Ag2PdSr2 [#12] / DFT-r2SCAN / nearest-neighbour Pd–Ag distance: 2.73 Å / nearest-neighbour Sr–Ag distance: 3.19 Å / nearest-neighbour Sr–Pd distance: 3.21 Å
Sc2Rh5Ga [Pbam] / DFT-r2SCAN / nearest-neighbour Rh–Ga distance: 2.56 Å / nearest-neighbour Sc–Rh distance: 2.71 Å